Computed values

compound & symmetry & method & remark & formation enthalpy [eV/atom] & lab value \\
\hline
Rb2Na4AsP & Pmm2 & HSE06 & - & -0.37 & - \\
YRuZn2 & #139 & PET-OMat-S (machine-learned potential) & - & -0.27 & - \\
Hf3In & P63/mmc & LDA & - & -0.20 & - \\
La5CoAu2 & #55 & PBEsol & - & -0.45 & - \\
Fr2MgS2 & #72 & PBEsol & - & -1.25 & - \\
CaH4SeO6 & C2/c & PBEsol & - & -1.43 & formation enthalpy = -1.476 eV/atom (powder, 298 K, solution calorimetry) \\
Cd5Pb3Sn2Se4Te6 & #5 & PBEsol & - & -0.34 & - \\
Sb2AsS2 & #12 & r2SCAN+D3(BJ) & - & -0.26 & - \\
Fe4Pt2Pd3 & #12 & HSE06 & doubtful: it includes the strain energy of another functional's geometry & -0.42 & - \\
Cr3WMo2C6 & #156 & PBEsol & - & -0.12 & - \\
TaMoRuCo2Rh3 & #6 & LDA & doubtful: it includes the strain energy of another functional's geometry & -0.28 & - \\
ordered Sn0.75Ge0.25O & #1 & LDA & doubtful: it includes the strain energy of another functional's geometry & -1.43 & - \\
Mo3Ni & Pm-3n & PET-OMat-S (machine-learned potential) & - & 0.03 & - \\
CaCu2Si & P63/mmc & HSE06 & doubtful: it includes the strain energy of another functional's geometry & -0.30 & - \\
ordered ZrNi2In0.5Ga0.5 & #164 & SOGGA & doubtful: it includes the strain energy of another functional's geometry & -0.51 & - \\
TiMo2NbTe4Se4 & #6 & r2SCAN+rVV10 & - & -0.65 & - \\